{"compound": "HfBr4 on an a-Si3N4 slab with 4.3 NH2 and 4.3 NH per nm²", "system": "associative (non-dissociative) adsorption at 0.86 nm⁻²", "method": "r²SCAN+rVV10", "remark": "not checked against measurements; one small patch, and a learned potential made the glass; the surface is metastable, as it has a lower form; at best metastable, as a reacted form is lower in r2SCAN+rVV10", "adsorption energy (negative if bound) [eV]": -2.03}
{"compound": "hydroxylated monoclinic HfO2(-111) (2.3 terminal OH and 2.3 bridging OH per nm²) with adsorbed CF3", "system": "associative (non-dissociative) adsorption at 0.76 nm⁻²", "method": "HSE06-D3//r²SCAN+rVV10", "remark": "not checked against measurements; a bond of the surface opens", "adsorption energy (negative if bound) [eV]": -1.00}